Calculated properties

Fe2PtNi in P4mm / MACE-MPA-0 (machine-learned potential) / lowest optical phonon at the zone centre (negative if imaginary) 42.27 cm⁻¹
GeInSbSe₄, 2D form / PBE / ionization potential 5.4 eV
LaRuFe₂O₆ in R3 / SevenNet-l3i5 (machine-learned potential) / shear modulus (Hill average) 41.11 GPa / Young's modulus (Hill average) 112.1 GPa / elastic constant C11 214.8 GPa / elastic constant C12 127.1 GPa / elastic constant C13 103.7 GPa / elastic constant C33 157.1 GPa
SnSi₇C₈ in P3m1 / PBE / volume 11 Å³ per atom
In₂SeS, 2D form, -1.2% biaxial strain in its plane / PBEsol / lowest optical phonon at the zone centre (negative if imaginary) 34.23 cm⁻¹
ZnCo₂S₄ in Fd3̄m, +2.4% biaxial strain in the (110) plane, other dimensions held / PBEsol / mean distance to the nearest neighbour 2.271 Å / shortest distance from S to its first shell of neighbours 2.253 Å / longest distance from S to its first shell of neighbours 2.373 Å
AlGaP₂ in P3m1 / PBEsol / bulk modulus 86 GPa
ZrTaC₂ in R3̄m / PBE / density of states within about 0.2 eV of the Fermi level 0.282 states/eV per atom / mean Fermi velocity 7.301 10⁵ m/s
Sc₅In₂N₇ in R3̄m / MACE-MPA-0 (machine-learned potential) / formation energy -1.3 eV per atom
diamond-cubic Ge in Fd3̄m / CHGNet 0.3.0 (machine-learned potential) / Vickers hardness (empirical estimate) 0.325 GPa / longitudinal speed of sound in a polycrystal 3.490 km/s / transverse speed of sound in a polycrystal 0.653 km/s / elastic Debye temperature 77.18 K [experimental value: Knoop hardness 780 kgf/mm² (diamond, 300 K), longitudinal speed of sound 5400 m/s, transverse speed of sound 3.1 km/s (293 K), Debye temperature 374 K (diamond, 300 K)]
CdHgTe₂ in P3m1 / LDA / lowest optical phonon at the zone centre (negative if imaginary) 21.91 cm⁻¹
AgIn in P4/mmm, -0.5% biaxial strain in the (100) plane / PBE / volume 21 Å³ per atom
Pb₂ZrTiO₆ in R3m / r2SCAN (remark: doubtful: it includes the strain energy of another functional's geometry) / formation energy -2.7 eV per atom
paraelectric LiNbO₃, at 16 GPa / HSE06@PBE / computed smallest direct gap 4.800 eV [experimental value: LiNbO3 (R3c) at ambient pressure: smallest direct gap 3.8 eV (single crystal, optical absorption)]
Sc₂CoZn₄Pb₄ in Pmm2 / PBE / density 8.870 g/cm³ / mean distance to the nearest neighbour 2.829 Å / lattice constant a 4.350 Å / lattice constant b 4.447 Å / lattice constant c 11.99 Å / mean distance from the Sc site to its first shell of neighbours 3.182 Å
HoV₆Ge₄Si₂ in P6/mmm / PBE / volume 15 Å³ per atom